DFT (PBE) gives CsRbLa₂Si₈ [#5] (remark: doubtful: it includes the strain energy of another functional's geometry) a mixing energy relative to CsLaSi₄ and RbLaSi₄ in the C2221 structure of 2.230 meV per atom.